* trigonal BiSnAu(11-20) (space group P3m1), t_film = 10.5 Å: r2SCAN meta-GGA workfunction 4.2 eV
* monoclinic BiScS3 (space group P2_1/m): PET-OMat-S (machine-learned potential) shear modulus (VRH average) 15.74 GPa, Hill-averaged Young's modulus 40.48 GPa, ν_VRH 0.286, longitudinal wave speed c_L in a polycrystal 3.428 km/s, S-wave velocity of the polycrystalline material 1.876 km/s, θ_D^el 210.2 K
* tetragonal Rh5Ir3(110) (space group P4/mmm), t_film = 5.7 Å: DFT (PBEsol) workfunction 5.2 eV
* orthorhombic TiBa2S3Se (space group Immm): HSE06 hybrid DFT calculated E_g (direct) 0.661 eV
* RbKAuP (space group Ama2), neutral H interstitial, 32-atom cell, from the pure elements: DFT (PBEsol) defect formation enthalpy ΔH_f 0.8 eV
* angelellite (Fe4As2O11), neutral missing Fe atom (v(Fe)) (site 2 of 2), 34-atom supercell: optB88-vdW (remark: not the ground state; doubtful: the moment doesn't fit the electron count, so bands are partly filled on this k-mesh) net magnetic moment of the simulation cell (spin only) 31.72 μB, maximum site-projected spin moment 3.976 μB
* trigonal U2AsN2(11-20) (space group P-3m1), t_film = 7.6 Å: TM (remark: doubtful: it includes the strain energy of another functional's geometry) surface formation energy 1.6 J m⁻²
* monoclinic CuLa3O6 (space group P2/m): r2SCAN meta-GGA formation energy from the elements -3.0 eV/atom
* tetragonal TlKSe2 (space group I4/mcm): r2SCAN meta-GGA formation energy from the elements -0.8 eV/atom
* rhombohedral nickel titanium trioxide (space group R3c), As at the O position (As(O)), 1 out of 24: DFT (PBEsol) (remark: not the ground state) energy of substitution 5.9 eV
* trigonal Zn3Rh2IrZr3 (space group P31m), neutral missing Rh atom (v(Rh)), 27-atom supercell: HSE06 hybrid DFT D(E) averaged from about 0.4 eV below to about 0.4 eV above E_F 0.585 states/eV per atom
* Al2Ru3Ti, (010) surface slab, ≈13-Å-thick layer, film plane {110} in the underlying cubic frame: HSE06 hybrid DFT D(E) averaged from about 0.2 eV below to about 0.2 eV above E_F 0.460 states/eV per atom
* Heusler MnCo$_2$Ge, yttrium on the manganese site, 1 out of 8: DFT (PBEsol) D(E) averaged from about 0.4 eV below to about 0.4 eV above E_F 0.422 states/eV per atom, spin polarization near E_F 58.14 %, net magnetic moment of the simulation cell (spin only) 36 μB, maximum site-projected spin moment 3.080 μB
* ZrNb2WN4 (space group P3m1), (11-20) surface, 5.9 Å film: HSE06 hybrid DFT (remark: doubtful: it includes the strain energy of another functional's geometry) surface formation energy 2.4 J m⁻²
* orthorhombic Sn4AuSb3(110) (space group Pmn2_1), t_film = 12.0 Å: DFT (PBEsol) electron affinity 4.3 eV
* tetragonal AlRh3 (space group I4/mmm): r2SCAN meta-GGA a 3.834 angstrom, c-axis length 7.434 angstrom
* Hf4InGa (space group P4/mcc), neutral Hf-on-Ga antisite, 24-atom cell, from the pure elements: r2SCAN+rVV10 (remark: doubtful: it includes the strain energy of another functional's geometry) defect formation enthalpy ΔH_f 2.2 eV
* cubic Cd3BeTe4 (space group P-43m), Ga at the Cd position (Ga(Cd)), 1 out of 12: r2SCAN meta-GGA (remark: doubtful) energy of substitution 1.2 eV
* tetragonal GaAu2Y3 (space group P4/mmm): r2SCAN meta-GGA volume 23 Å^3/atom
* Na2ThAs2 (space group P-3m1), neutral Na vacancy, 45-atom cell: HSE06 hybrid DFT calculated max. energy gap near E_F 1.764 eV, calculated highest occupied to lowest unoccupied eigenvalue gap 0.000 eV
* monoclinic Bi2Sr3Ba3SbCl3 (space group Cm): r2SCAN meta-GGA crystal density 4.777 g/cm3, mean distance to the closest neighbouring atom 3.298 angstrom, a 8.539 angstrom, b lattice parameter 14.81 angstrom, c-axis length 7.795 angstrom, lattice angle β of the conventional cell 111.4 degrees
* Cu5Rh, (010) surface slab, roughly 7 Å in thickness, outermost Cu sites occupied by Pt: HSE06 hybrid DFT D(E) averaged from about 0.2 eV below to about 0.2 eV above E_F 0.547 states/eV per atom
* Pb3Bi2S6 (space group C2/m), Al substituting for Pb (site 3 of 3), 8.33% Al: r2SCAN+rVV10 calculated max. energy gap near E_F 0.910 eV, calculated highest occupied to lowest unoccupied eigenvalue gap 0.000 eV
* tetragonal Co3Mo (space group I4/mmm), Fe at the Co position (Fe(Co)) (site 1 of 2), dopant: Fe, 4.17%: r2SCAN meta-GGA a 3.609 angstrom, c-axis length 7.073 angstrom, average distance from the impurity site to the 12 nearest atoms 2.553 angstrom, volume change per atom 0.384 %